Simulation summary

- Ca2InRhO6 in P2_1/c, (10-1) slab, outermost layer O, subsurface O, O and Ca2InRh, from the bulk band edges: hybrid DFT (HSE06) ionization potential 6.5 eV
- Ba2TiGe2O8 in P4bm, (110) surface, ending in Ba over 2 O, from the bulk band edges: hybrid DFT (HSE06) ionization potential 6.4 eV
- α-Bi2O3 in P21/c, (11-1) surface, ending in O over Bi, Bi, O and BiO2, from the bulk band edges: DFT (r2SCAN) ionization potential 5.2 eV
- alpha-diarsenic tritelluride, (201) slab, outermost layer Te, subsurface Te and As, from the bulk band edges: hybrid DFT (HSE06) ionization potential 5.0 eV
- TeSe2 in R-3m, (0001) slab, outermost layer Se, subsurface Te, from the bulk band edges: r2SCAN+rVV10 ionization potential 5.4 eV
- W2MoSe6 in P3m1, (0001) surface, ending in Se over W, Se, Se, W, Se and Se, from the bulk band edges: hybrid DFT (HSE06) ionization potential 5.2 eV
- Sr6Mg7H26 in C2/m, (001) surface, ending in Sr over 2 H, from the bulk band edges: hybrid DFT (HSE06) ionization potential 5.1 eV
- K6Co2O5 in P42/mnm, (110) surface, ending in CoO2 over 4 K, from the bulk band edges: hybrid DFT (HSE06) ionization potential 3.1 eV
- HfOS in P213, (110) surface, ending in S over HfOS, from the bulk band edges: DFT (r2SCAN) ionization potential 6.8 eV
- YCuOSe in P4/nmm, (001) slab, outermost layer a half-occupied layer of Cu, subsurface Se, from the bulk band edges: DFT (r2SCAN) ionization potential 5.2 eV
- LuCu2O4 in C2/c, (111) slab, outermost layer O, subsurface Cu, from the bulk band edges: hybrid DFT (HSE06) ionization potential 6.9 eV
- Ca2PO3N in Pnma, (100) slab, outermost layer O, subsurface Ca, from the bulk band edges: DFT (r2SCAN) ionization potential 4.0 eV